Compound & Case & Method & Remark & Result \\
\hline
wurtzite BeO doped with 25% Zn on the cation sites & 0 GPa, one Be36Zn12O48 quasirandom supercell, lowest of the unconstrained ferroelectric switching paths found, 48 formula units & LDA & not checked against measurements & polarization reversal barrier 60.4 meV per formula unit \\
wurtzite ZnO doped with 25% Be on the cation sites & (0001) film, biaxial strain ε = +2%, one Zn36Be12O48 quasirandom cell, lowest-lying unconstrained +P to −P path found, 48 f.u. & HSE06 on r²SCAN+rVV10 geometries & not checked against measurements & polarization reversal barrier 44.5 meV per formula unit \\
ferroelectric orthorhombic ZrO2 (space group Pca21) with 1.56% of the anion sites occupied by S & zero stress, Zr32O63S supercell, lowest-energy unconstrained polarization switching path found for 32 formula units & PBEsol & not checked against measurements; its saddle is one of uniform reversal & polarization reversal barrier 41.8 meV per formula unit \\
wurtzite Al0.75Sc0.25N with Hf on 4.17% of the cation sites and C on 4.17% of the anion sites & stress-free, one quasi-random Al34Sc12Hf2C2N46 cell, uniform polarization reversal through the layered hexagonal structure & LDA & not checked against measurements & polarization reversal barrier 67.9 meV per formula unit; total energy change on polarization reversal with the dopant configuration frozen 1.5 meV per formula unit; spontaneous polarization Ps (half the switched charge along c) 108.9 μC/cm2 \\
ferroelectric orthorhombic ZrO2 (space group Pca21) with 6.25% of the anion sites occupied by S & homogeneous switching, Pca2_1 → Pbcm → Pca2_1 with O crossing the cation planes, stress-free Zr32O60S4 cell & PBEsol & not checked against measurements & polarization reversal barrier 67.8 meV per formula unit; total energy change on polarization reversal with the dopant configuration frozen -0.2 meV per formula unit; spontaneous polarization Ps (half the switched charge along c) 52.1 μC/cm2 \\
Al,W-codoped polar orthorhombic HfO2 (Pca2₁) with 12.5% Al and 6.25% W on the cation sites & fully relaxed, one Hf26Al4W2O64 SQS, uniform shift-across (SA) switching path through Pbcm, O passing through the cation planes & LDA & not checked against measurements & polarization reversal barrier 151.8 meV per formula unit; total energy change on polarization reversal with the dopant configuration frozen -1.2 meV per formula unit; spontaneous polarization Ps (half the switched charge along c) 77.0 μC/cm2 \\
w-Zn0.67Mg0.33O with 8.33% Sc and 4.17% compensating vacancies on the cation sublattice & 0 GPa, one Zn26Mg16Sc4O48 quasirandom supercell, lowest of the unconstrained ferroelectric switching paths found, 48 formula units & PBEsol & not checked against measurements; its saddle is one of uniform reversal & polarization reversal barrier 14.3 meV per formula unit \\
polar orthorhombic (Pca21) HfO2 with Er on 6.25% of the cation sites and compensating vacancies on 1.56% of the O sites & (001)-oriented film at 0% epitaxial strain, biaxial, one Hf30Er2O63 special quasirandom structure, uniform switching through the Pbcm phase, oxygen ions passing through the cation planes & PBEsol & not checked against measurements & polarization reversal barrier 167.7 meV per formula unit; total energy change on polarization reversal with the dopant configuration frozen 2.7 meV per formula unit; spontaneous polarization Ps (half the switched charge along c) 67.1 μC/cm2 \\